With r2SCAN, we obtain for Bi1 Hf2 Na1 O6 (R3, No. 146) a computed band gap of 3.72 eV.
With LDA, we obtain for C1 In1 (P63mc, No. 186) a DOS within ~0.2 eV of EF of 0.668 states/eV per atom and a mean magnitude of the group velocity on the Fermi surface of 4.867 10⁵ m/s.
Calculations on Co2 Ni4 Pd1 Pt1 (Pmmm, No. 47) with MACE-MPA-0 (machine-learned potential) yield a volume per atom of 12.2 Å3/atom.
Calculations on alpha-ferrous sulfate (non-spin-polarized) with LAK (remark: doubtful: it includes the strain energy of another functional's geometry) yield a ΔE relative to the FM-initialized calculation of 1596 meV per Fe atom.